First-principles data

We ran r2SCAN+rVV10 on Sn₃PtO₅ in C2/c and found that its formation enthalpy is -1.65 eV atom⁻¹.

When PtMnNiO₅ in Cc is calculated with r2SCAN+U, the formation enthalpy is -1.23 eV atom⁻¹.

We ran r2SCAN meta-GGA on In₂Zn₃O₄ in R3m and found that its formation enthalpy is -1.35 eV atom⁻¹.

We ran r2SCAN+rVV10 on PdV₃Sb₃ in Ama2 and found that its formation enthalpy is -0.25 eV atom⁻¹.

We ran r2SCAN+rVV10 on GeSi₂P₄ in P1̄ and found that its formation enthalpy is -0.12 eV atom⁻¹.

We ran r2SCAN meta-GGA on CuIn3Si2 in P-1 and found that its formation enthalpy is 0.01 eV atom⁻¹.

We ran r2SCAN meta-GGA on Be₂IrCo in Fm3̄m (spin-unpolarized) and found that its formation enthalpy is -0.40 eV atom⁻¹.

When SnSc₂O₄ in P2₁/c is calculated with r2SCAN+rVV10, the formation enthalpy is -3.16 eV atom⁻¹.

When La₂PNSe₄ in P2₁ is calculated with r2SCAN+rVV10, the formation enthalpy is -1.52 eV atom⁻¹.

When BiIn₂Na in Cmcm is calculated with r2SCAN+rVV10, the formation enthalpy is -0.17 eV atom⁻¹.

We ran r2SCAN meta-GGA on Mn₃TaZr₃ in P6mm and found that its formation enthalpy is -0.06 eV atom⁻¹.

When InTlRb₂O₄ in I4̄ is calculated with r2SCAN meta-GGA, the formation enthalpy is -1.38 eV atom⁻¹.

When Cu₄GeO₄ in C2/m is calculated with r2SCAN meta-GGA, the formation enthalpy is -0.91 eV atom⁻¹.

We ran r2SCAN+rVV10 on Cd₂Hg₃Te₅ in I4̄m2 and found that its formation enthalpy is -0.30 eV atom⁻¹.

We ran r2SCAN+rVV10 on GeTaWS₇ in P1̄ and found that its formation enthalpy is -0.72 eV atom⁻¹.

When CaIr5Si3 in P4/mmm is calculated with r2SCAN meta-GGA, the formation enthalpy is -0.56 eV atom⁻¹.

We ran r2SCAN meta-GGA on CaAg2WS4 in P-1 and found that its formation enthalpy is -0.96 eV atom⁻¹.

In experiments on FeCuO2 (R-3m), the formation enthalpy is -512.9 kJ/mol (298 K). When FeCuO₂ in I4̄m2 is calculated with HSE06 hybrid DFT, the formation enthalpy is -1.22 eV atom⁻¹.

When Zn₃CuMg in P1 is calculated with GGA-PBEsol, the formation enthalpy is -0.12 eV atom⁻¹.

We ran r2SCAN meta-GGA on Sc₈O₇ in P2/c and found that its formation enthalpy is -2.94 eV atom⁻¹.

When Fe₂Sr₃B₄C₄AsP in Pcca is calculated with r2SCAN meta-GGA, the formation enthalpy is -0.50 eV atom⁻¹.

When RuHfZnO₆ in P321 is calculated with r2SCAN meta-GGA, the formation enthalpy is -1.95 eV atom⁻¹.

We ran r2SCAN meta-GGA on MnSr₂OS₃ in P2₁ and found that its formation enthalpy is -1.99 eV atom⁻¹.

When La₃O₄ in P6₃/mmc is calculated with r2SCAN meta-GGA, the formation enthalpy is -3.48 eV atom⁻¹.

When Pt₂VSb₃ in Pm is calculated with r2SCAN+rVV10, the formation enthalpy is -0.48 eV atom⁻¹.

When RhSF in P2/m is calculated with r2SCAN meta-GGA, the formation enthalpy is -0.81 eV atom⁻¹.

When LiGdHfO4 in Pnma is calculated with r2SCAN+rVV10, the formation enthalpy is -3.50 eV atom⁻¹.

We ran r2SCAN meta-GGA on Ti₂AlN₃ in P3m1 and found that its formation enthalpy is -1.81 eV atom⁻¹.

When SnAlNi₃ in Pm is calculated with r2SCAN meta-GGA, the formation enthalpy is -0.36 eV atom⁻¹.

We ran r2SCAN+D4 on LiGa3GeBiSb in P3m1 and found that its formation enthalpy is -0.18 eV atom⁻¹.

When OsScBiKO₆ in R3 is calculated with HSE06 hybrid DFT, the formation enthalpy is -1.83 eV atom⁻¹.

In experiments on Mn3Si (Fm-3m), the formation enthalpy is -103 kJ/mol (298 K). When Mn3Si in P63/mmc is calculated with r2SCAN meta-GGA, the formation enthalpy is -0.21 eV atom⁻¹.